First-principles data

Calculations on SrAuSb (P-6m2) with MS-PBEl yield a density of states within about 0.2 eV of the Fermi energy of 0.268 states/eV per atom and an average electron speed at the Fermi level of 4.246 10⁵ m/s.
Calculations on TiVN (P4/mmm) (on the lattice of TiTaN) with HISS yield a density of states within about 0.2 eV of the Fermi energy of 0.290 states/eV per atom and an average electron speed at the Fermi level of 4.181 10⁵ m/s.
Calculations on Sc2CH2 (P-3m1) with DFT-LDA yield a density of states within about 0.2 eV of the Fermi energy of 0.148 states/eV per atom, an arithmetic mean of the Voigt and Reuss shear moduli of 94.56 GPa, a Hill Young's modulus E_H of 231.3 GPa, an elastic modulus C11 of 284.9 GPa, an elastic modulus C12 of 76.50 GPa and an elastic modulus C13 of 73.23 GPa.
With MS1, we obtain for TaSb2 (P4/nmm) a density of states within about 0.2 eV of the Fermi energy of 0.578 states/eV per atom.
Calculations on Ge6 Sc1 Zr2 (#191) with HISS yield a density of states within about 0.2 eV of the Fermi energy of 0.442 states/eV per atom.
With DFT (PBEsol), we obtain for platinum monoboride (#63) (constrained to the NiB lattice) a density of states within about 0.2 eV of the Fermi energy of 0.170 states/eV per atom and an average electron speed at the Fermi level of 8.900 10⁵ m/s.
With DFT (PBEsol), we obtain for C1 Mg1 Sc1 Sn1 Ti1 (#47) (+0.75% axial strain in the [010] direction) a density of states within about 0.2 eV of the Fermi energy of 0.590 states/eV per atom, a total energy per atom referenced to zero strain of 0.554 meV atom⁻¹ and an applied uniaxial stress (σ > 0 for tension) of 1.347 GPa.
Calculations on L21 VNi2Al with DFT (PBEsol) yield a density of states within about 0.2 eV of the Fermi energy of 0.966 states/eV per atom, an average electron speed at the Fermi level of 2.314 10⁵ m/s, an intraband plasma frequency ω_p (isotropic average) of 3.552 eV and a directionally averaged resistivity–mean free path product of 10.27 10⁻¹⁶ Ω m².
With r2SCAN+rVV10, we obtain for Y4Sb2S3 (P-3m1) a density of states within about 0.2 eV of the Fermi energy of 0.103 states/eV per atom.
With SCAN, we obtain for Ni1 Rh1 Sc1 Y1 (#216) a density of states within about 0.2 eV of the Fermi energy of 0.570 states/eV per atom and an average electron speed at the Fermi level of 6.004 10⁵ m/s.
Calculations on Mn3 Nb2 Ti1 (#123) with AM05 yield a density of states within about 0.2 eV of the Fermi energy of 0.698 states/eV per atom, a spin polarization around the Fermi energy of -19.41 % and a maximum local spin moment of 0.246 μ_B.
Calculations on ordered CdS0.5Te0.5 (#166) with DFT (r2SCAN) yield a density of states within about 0.2 eV of the Fermi energy of 0.195 states/eV per atom.
Calculations on Au1 Bi1 O1 Te1 (#67) with DFT-LDA yield a density of states within about 0.2 eV of the Fermi energy of 0.033 states/eV per atom.
With hybrid DFT (HSE06), we obtain for Fe5SiAs (P4/mmm) (-3% biaxial strain in the (001) plane, other dimensions held) a density of states within about 0.2 eV of the Fermi energy of 0.324 states/eV per atom, a spin polarization around the Fermi energy of -10.96 % and a maximum local spin moment of 2.667 μ_B.
Calculations on alpha-tin (#227) (-0.8% axial strain in the [001] direction) with DFT (r2SCAN) yield a density of states within about 0.2 eV of the Fermi energy of 0.030 states/eV per atom, a total energy per atom referenced to zero strain of 0.330 meV atom⁻¹ and an applied uniaxial stress (σ > 0 for tension) of -0.373 GPa.
Calculations on Ag1 Cu1 In2 Ni2 (#156) ((11-20) biaxial strain, ε_∥ = -3%, ε_⊥ = 0) with r2SCAN+rVV10 yield a density of states within about 0.2 eV of the Fermi energy of 0.419 states/eV per atom, a total energy per atom referenced to zero strain of 27.41 meV atom⁻¹ and a ⟨σ_∥⟩ (tension positive) of -10.90 GPa.
With hybrid DFT (HSE06), we obtain for ZrMoS3Te (P3m1) a density of states within about 0.2 eV of the Fermi energy of 0.265 states/eV per atom.
With hybrid DFT (HSE06), we obtain for Al4 Fe1 Hf3 (#123) a density of states within about 0.2 eV of the Fermi energy of 0.356 states/eV per atom.
Calculations on Au1 Pd1 S4 V2 (#164) with DFT-LDA yield a density of states within about 0.2 eV of the Fermi energy of 0.438 states/eV per atom.
Calculations on As1 Hf1 (#160) with HSEsol yield a density of states within about 0.2 eV of the Fermi energy of 0.128 states/eV per atom.
With DFT-LDA, we obtain for LaPdGaAl (R3m) a density of states within about 0.2 eV of the Fermi energy of 0.675 states/eV per atom and an average electron speed at the Fermi level of 3.762 10⁵ m/s.
With HSE12s, we obtain for Al5 Nb1 Ti2 (#47) a density of states within about 0.2 eV of the Fermi energy of 0.281 states/eV per atom.
Calculations on Ag1 Pd1 Y2 (#38) with DFT (r2SCAN) yield a density of states within about 0.2 eV of the Fermi energy of 0.604 states/eV per atom and an average electron speed at the Fermi level of 4.477 10⁵ m/s.
Calculations on MgZrIrCo (F-43m) (+3% biaxial strain in the (110) plane) with DFT-LDA yield a density of states within about 0.2 eV of the Fermi energy of 0.385 states/eV per atom and an average electron speed at the Fermi level of 3.320 10⁵ m/s.